DFT results

| Compound | Space group | Case | Method | Remark | Result |
|---|---|---|---|---|---|
| Mo3Pt12Al | P4/mmm | - | optB88-vdW | - | DOS within ~0.4 eV of EF 0.953 states/eV per atom; spin polarisation of the electronic states near the Fermi level 15.74 %; maximum local spin moment 1.383 μB |
| Hf8NiCu3 | P4/mmm | - | DFT-r2SCAN | - | DOS within ~0.4 eV of EF 0.584 states/eV per atom |
| Pd4Mg3Al | Im-3m | - | DFT-PBEsol | - | DOS within ~0.4 eV of EF 0.368 states/eV per atom |
| ordered Ta0.5Nb0.5W0.5Mo0.5 | P4_222 | - | r2SCAN+SOC | - | DOS within ~0.4 eV of EF 0.712 states/eV per atom; ΔE vs. F-43m order -2.603 meV per atom |
| Ti2FePd9 | P4/mmm | - | MS-PBEl | - | DOS within ~0.4 eV of EF 0.522 states/eV per atom; spin polarisation of the electronic states near the Fermi level -12.76 %; maximum local spin moment 3.517 μB |
| La5ZnPb3 | P6_3/mcm | (0001) plane strained biaxially by -0.8% | DFT-r2SCAN | - | DOS within ~0.4 eV of EF 1.022 states/eV per atom; E_strained − E_unstrained 1.489 meV per atom; average in-plane stress (tensile positive) -0.914 GPa |
| La4In5S13 | Pbam | - | M06-SX | - | DOS within ~0.4 eV of EF 0.106 states/eV per atom |
| Ni5CuSb2 | R-3m | R-3m ordered phase, 100% dissimilar pairs | DFT-HSE06 | - | DOS within ~0.4 eV of EF 0.385 states/eV per atom |
| Mg3CdWO6 | R3m | - | DFT (LDA) | - | DOS within ~0.4 eV of EF 0.406 states/eV per atom |
| TaAlSi | P21/m | - | DFT-PBEsol | - | DOS within ~0.4 eV of EF 0.372 states/eV per atom |
| Y6Bi5S | C2/m | - | DFT-PBEsol | - | DOS within ~0.4 eV of EF 0.260 states/eV per atom |
| Zr2Cu3Ga | Fmmm | - | DFT-r2SCAN | doubtful | DOS within ~0.4 eV of EF 0.668 states/eV per atom |